First-principles data

formula	system	theory	instantaneous restoring force experienced by the SiO moiety at time 6.86 fs [eV/Å]	instantaneous restoring force experienced by the SiO moiety at time 14.94 fs [eV/Å]	instantaneous restoring force experienced by the SiO moiety at time 23.72 fs [eV/Å]	instantaneous restoring force experienced by the SiO moiety at time 34.13 fs [eV/Å]	instantaneous restoring force experienced by the SiO moiety at time 46.13 fs [eV/Å]	instantaneous restoring force experienced by the SiO moiety at time 56.53 fs [eV/Å]
Si₀.₅Ge₀.₅(100)-(2×1) with one H per dimer atom plus 3.3 additional O per nm²	recoil ejection of SiO from the surface, Si at z_top − 3.54 Å (z_top = highest atom), SiO kicked as one unit along the outward normal with its shared ligands, bonded to the surface via 3 Si-Ge and 1 O-Si, A = 1.22 nm², T = 0 K, 14.81 eV recoil, single trajectory	r2SCAN molecular dynamics	9.80	5.05	2.57	1.51	0.76	0.13